{"compound": "Nb", "system": "(111) top surface, current along [10-1], single crystal with fully diffuse surfaces", "method": "r²SCAN + a Boltzmann size-effect model", "remark": "the phonons aren't converged", "electrical resistivity as a 5 nm thin film at 295 K [μΩ·cm]": 23.2, "electrical resistivity as a 10 nm thin film at 295 K [μΩ·cm]": 21.3, "electrical resistivity as a 20 nm thin film at 295 K [μΩ·cm]": 20.4}
{"compound": "the gas-phase dissociative electron attachment e⁻ + SnCl2I2 → SnClI2⁻ + Cl", "method": "CCSD(T)//ωB97X-D3(BJ)", "remark": "not checked against measurements", "minimum energy thermochemically required for the reaction at 0 K [eV]": -0.51}
{"compound": "Ge", "system": "phosphorus substitutional paired with a phosphorus substitutional, at the measured lattice, charge 0, atom: Ge with 1 P at 2.33 Å and 3 Ge at 2.42 to 2.47 Å, 2.3 Å from the defect", "method": "HSE06 ΔSCF on r²SCAN geometries", "remark": "such values missed their lab check; one k-point can split like atoms by about 0.3 eV", "change in germanium 2p binding energy from its perfect-crystal value [eV]": 0.16}
{"compound": "bare W(100) slab", "system": "one impact of a neutral 25 eV He atom, incident along the normal, on a line that passes 1.27 Å from W at the top and 1.01 Å from W 1.5 Å below the top, slab at 0 K, depths below the host's highest atom, negative above it", "method": "r²SCAN molecular dynamics", "remark": "one trajectory, not a mean", "depth coordinate of the projectile at time 12.4 fs [Å]": 0.55, "depth coordinate of the projectile at time 13.7 fs [Å]": 0.69, "depth coordinate of the projectile at time 19 fs [Å]": -0.17, "depth coordinate of the projectile at time 23.5 fs [Å]": -1.18, "depth coordinate of the projectile at time 27.6 fs [Å]": -2.19, "depth coordinate of the projectile at time 31.7 fs [Å]": -3.21}
{"compound": "the aqueous cleavage of the Si-C bond of SiF3-CH3 (a cluster model of a low-k organosilicate) by F⁻", "system": "3 further explicit waters, etchant at 1 mol/L, associative path", "method": "ωB97M-V/SMD//B3LYP-D4", "remark": "this method missed its lab check", "G(reactant complex) − G(separated reactants) at 25 °C [kJ mol⁻¹]": 35.6, "Gibbs energy of the first transition state relative to the separated reactants (Si-F forms and Si-O forms, 25 °C) [kJ/mol]": 89.8, "Gibbs free energy change for forming the intermediate adduct from the separated reactants at 25 °C [kJ mol⁻¹]": 17.9, "Gibbs energy of the Si–C cleavage/H-transfer transition state (TS2) at 25 °C measured from the reactants at infinite separation [kJ mol⁻¹]": 122.4, "Gibbs free energy of the product complex relative to the separated reactants at 25 °C [kJ mol⁻¹]": -103.7}
{"compound": "gas-phase dissociation Ti(OEt)3⁻ → Ti(OEt)2 + OEt⁻", "method": "ωB97M-V//ωB97X-D3(BJ)", "remark": "not checked against measurements", "energy change on dissociation at 0 K [eV]": 3.11}
{"compound": "Cl_O in amorphous In-Zn oxide (In:Zn = 1:2)", "system": "at an O site originally bonded to Zn at 1.92 Å, Zn at 1.99 Å, Zn at 2.08 Å, In at 2.10 Å", "method": "DFT-r2SCAN", "remark": "a learned potential made the glass; not checked against measurements; one site in one model", "energy change on filling the oxygen vacancy from ½Cl2 (charge 0 before and +1 after, Fermi level at the conduction band edge, negative if favourable) [eV]": -1.82, "energy change on filling the oxygen vacancy from ½Cl2 (charge +2 before and +1 after, Fermi level at the conduction band edge, negative if favourable) [eV]": -1.05}
{"compound": "bare Mo(110) versus hydroxylated monoclinic ZrO2(-111), with 4.5 bridging OH per nm²", "system": "initial uptake of MoO2Cl2 after the inhibitor butanal (100 Pa; a full layer wherever it stays), precursor at 10 Pa", "method": "transition-state theory on r²SCAN+rVV10 (no better than guessing on published processes)", "remark": "this method missed its lab check on sticking probabilities; first steps on ideal surfaces, not a film's selectivity; this approach missed its lab check on selectivity; uptake on Mo(110) is rough; uptake on ZrO2 is rough", "log10 of the ratio of the uptake rate on Mo(110) to that on ZrO2 at 250 °C": -10.8, "log10 of the ratio of the uptake rate on Mo(110) to that on ZrO2 at 400 °C": -9.4, "log10 of the ratio of the uptake rate on Mo(110) to that on ZrO2 at 550 °C": -8.5}
{"compound": "rutile TiO2 with 2 Ti replaced by Ga and 1 oxygen vacancy in a supercell of 8 formula units", "system": "lowest arrangement found, (110) film at +2% biaxial strain, space group P1, the ideal rutile cell's axes a ≤ b", "method": "r²SCAN+rVV10", "remark": "not checked against measurements; for one orientation of the dopants", "a [Å]": 4.589, "unit-cell edge length b [Å]": 4.602, "unit cell parameter c [Å]": 3.034, "volume per f.u. [Å3]": 32.03, "largest absolute difference between a cell angle and 90° [°]": 0.2}
{"compound": "HBr-adsorbed MgO(100) (surface density 0.7 HBr nm⁻², no preadsorbed species)", "system": "reaction HBr(g) → HBr(surface, split or whole), 1.41 nm² cell", "method": "RPA@PBEsol//r²SCAN+rVV10", "remark": "not checked against measurements", "mean ΔE_rxn from zero up to this coverage [eV]": -1.27}
{"compound": "(011) HfSi surface", "space_group": "Pnma", "system": "outer planes as cut: Hf2/Si2/Si2/Hf2 at depths of 0.0/0.8/1.5/2.3 Å, axes: 6.9 × 3.8 × 5.2 Å", "method": "r²SCAN+rVV10//rev-vdW-DF2", "remark": "not checked against measurements", "electron work function [eV]": 3.42}
{"compound": "Hf0.5Zr0.5O2 in the tetragonal P42/nmc phase with 6.25% titanium substitution on the cation sublattice", "system": "clamped to the polar phase's (001) plane at -1% biaxial strain, in its own lowest orientation, one quasi-random Hf15Zr15Ti2O64 cell", "method": "r²SCAN+rVV10", "Born effective charge Z* of Ti (average) [e]": 5.19, "Born effective charge Z* of Hf (average) [e]": 5.33, "Born effective charge Z* of Zr (average) [e]": 5.41, "Born effective charge Z* of O (average) [e]": -2.68}
{"compound": "amorphous In-Ga oxide (In:Ga = 1:5)", "system": "In atom (neighbours O at 2.09, 2.15, 2.33 and 2.44 Å; nearest metal Ga at 2.85 Å; 3.11 Å from the defect) with the most spin in its sphere at an O vacancy holding one H (charge 0; as H on metal; the missing O was bonded to 3 Ga; nearest metals Ga at 1.7 Å, Ga at 1.9 Å, Ga at 2.2 Å, In at 3.1 Å and Ga at 3.4 Å)", "method": "DFT-r2SCAN", "remark": "not checked against measurements; a learned potential made the glass; this method's Ga and In couplings were 30 to 70% too small in two measured radicals; the isotropic part lacks core polarization; this form is never the stable one in HSE06", "¹¹⁵In isotropic hyperfine coupling constant [MHz]": 6465, "smallest-magnitude eigenvalue of the In-115 hyperfine matrix [MHz]": 6391, "second-strongest principal hyperfine coupling to the indium-115 nucleus [MHz]": 6393, "¹¹⁵In A-tensor principal value (largest by absolute value) [MHz]": 6611}
{"compound": "Rh on Mo's site in free-standing monolayer 2H-MoTe2", "method": "r²SCAN+rVV10", "remark": "such values missed their lab check", "ε(-/0) − Ev [eV]": 0.94, "Ec − ε(-/0) [eV]": 0.23, "Fermi-level position of the 0/-1 charge-state transition, with the vacuum level as zero [eV]": -4.13}
{"compound": "Ca and Ta co-doped wurtzite GaN (25% and 12.5% of cation sites, respectively)", "system": "stress-free, one quasi-random Ga30Ca12Ta6N48 cell, lowest unconstrained path found for polarization reversal in 48 formula units", "method": "r²SCAN+rVV10", "remark": "not checked against measurements", "ΔEsw (switching barrier) [meV per formula unit]": 54.9}
{"compound": "hydrolysis of the Ga–P bond in the GaP cluster model Ga(OH)2(H2O)-PH2 by H2O in aqueous solution", "system": "2 further explicit waters, in pure water, hydrolysis", "method": "PBE0-D3(BJ)/SMD//B3LYP-D4", "remark": "this method missed its lab check; includes the metal's uptake of water; the metal may hold too few waters", "G(reactant complex) − G(separated reactants) at 25 °C [kJ mol⁻¹]": -11.5, "free energy ΔG at 25 °C of the first activated complex, for transfer of H, taking the separated reactants as zero [kJ mol⁻¹]": 46.4, "ΔG(intermediate) vs. separated reactants (bond intact, no new ligand on the metal except H2O, 25 °C) [kJ mol⁻¹]": 16.7, "Gibbs free energy of the product complex relative to the separated reactants at 25 °C [kJ mol⁻¹]": -4.4}
{"compound": "non-crystalline SiO2 with 4.1 surface OH groups per square nanometer", "system": "bis(cyclopentadienyl)ruthenium adsorbed on a full inhibitor layer of butylphosphonic acid (bound by BuPO3H2 + OH* → PC4H10O3* + H2O; 3.4 per nm²), 1.45 nm² cell, gas at 10 Pa", "method": "transition-state theory on ωB97M-V//r²SCAN+rVV10", "remark": "not checked against measurements; one patch of a glass that a learned potential made; the slab has a lower form; with estimated vibrations", "log10 θeq of the intact molecule at 250 °C, neglecting reactions": -4.4}
{"compound": "β-ZrF4(100) plus one ZrF4 formula unit", "system": "ligand transfer F* + HCl → Cl* + HF, which hands Cl to the added Zr atom (originally bonded to 6 F), 1.54 nm² cell", "method": "r²SCAN+rVV10", "remark": "the saddle may be that of another motion", "zero-point energy correction to the activation barrier, relative to the adsorbed state [eV]": -0.02, "difference in zero-point vibrational energy between the transition state and the separated reactants [eV]": 0.05}
{"compound": "freestanding (110)-oriented tetragonal Hf0.5Zr0.5O2 (P42/nmc) thin film with a thickness of 6 cation layers", "system": "indexed on a 3.6 × 3.6 × 5.2 Å cell, Hf and Zr in alternate planes, with 2 × (O replaced by 2 F) on each face per 26 Å² cell", "method": "LDA on r²SCAN+rVV10 geometries", "remark": "not checked against measurements; it may have no barrier to the lower form; only metastable", "γ_surf (mean of both faces, relative to the crystal and free HF and H2O at 0 K) [J/m^2]": -1.41, "relative energy ΔE with the bulk m-phase (P21/c) and isolated HF and H2O at 0 K as reference states [meV per cation]": -299.3, "total-energy change per oxygen atom of the bare film replaced by 2 F, with uptake of HF and release of H2O (exothermic if negative) [eV]": -2.943, "size of the vacuum-level shift from one face to the other [eV]": 0.00}
{"compound": "an O vacancy with 2 N in place of 2 O beside it near the interface of amorphous SiO2 on amorphous InGaZnO4 (model 2)", "system": "6.6 Å into the amorphous InGaZnO4 from interface 1", "method": "DFT-r2SCAN", "remark": "one site in one model; a nearby site is lower; a lower state of another sort isn't counted; a lower structure may be missing; includes a wider rearrangement of the stack; an unsure charge correction; not checked against measurements", "E_pass (N2 and O2 molecular references, < 0 if exothermic) at EF = E_midgap of amorphous InGaZnO4 [eV]": 4.34}
{"compound": "cation-codoped polar orthorhombic ZrO2 containing Ba (6.25% of cation sites) and W (6.25% of cation sites)", "system": "stress-free, one quasi-random Zr28Ba2W2O64 cell", "method": "DFT-r2SCAN", "remark": "not checked against measurements; the polar phase is strongly distorted", "lattice constant a [Å]": 5.361, "cell parameter b [Å]": 5.131, "c lattice parameter [Å]": 5.161}
{"compound": "bare cobalt(0001)", "system": "reaction MoO2Cl2 → MoOCl2* + O* at a full inhibitor layer of (dimethylamino)trimethylsilane (bound by SiMe3(NMe2) → SiC5H14N* + ½ H2; 2.0 per nm²), 1.47 nm² cell", "method": "r²SCAN+rVV10", "remark": "its electronic state is in doubt", "interatomic distance between the reacting molybdenum and oxygen atoms at the transition state [Å]": 2.88, "interatomic distance between the reacting molybdenum and cobalt atoms at the transition state [Å]": 2.41, "interatomic distance between the reacting oxygen and cobalt atoms at the transition state [Å]": 1.88}
{"compound": "perovskite SrTiO3 with 1 Ca for Ti and 1 O vacancy in 4 formula units", "system": "lowest arrangement found, stress-free, space group Cm, pseudocubic axes a ≤ b ≤ c", "method": "DFT (LDA)", "remark": "the same calculation in PBEsol on the r2SCAN+rVV10 structure missed its lab check; the perovskite cell is partly reconstructed", "optical dielectric constant along the a axis": 4.88, "ε^∞_bb": 4.83, "electronic (ion-clamped) permittivity along c": 4.62}
{"compound": "substitutional Pt at the Co site 2.1 Å below the Al/Co-terminated CoAl(110) surface", "method": "r²SCAN+rVV10 on rescaled rev-vdW-DF2 geometries", "remark": "the same calculation in rev-vdW-DF2 missed its lab check on pure metals; the slab may have a lower magnetic state", "Pt_Co defect formation energy (μ_Pt from solid Pt, μ_Co from ferromagnetic bulk Co) [eV]": -1.00, "seg. energy (ref. like site at depth 4.1 Å, negative favors this site) [eV]": -0.27}